DFT results

DFT-PBEsol gives the band of the rock of CH3 bonded to N (mixed with the antisymmetric deformation of CH3 bonded to N; the 2nd highest in wavenumber of 4 such; one mode per cell) at the reacting site after the step O-H* + SiMe2(NMe2)2 → O-SiMe(NMe2)2* + CH4 on Q³ α-cristobalite SiO$_{2}$(101) surface (4.9 SiOH nm⁻²) (1.6 nm² cell) (remark: such values missed their lab check in r2SCAN+rVV10; the product may have lower forms) a harmonic vibrational wavenumber ν̃ of 1236 cm^-1.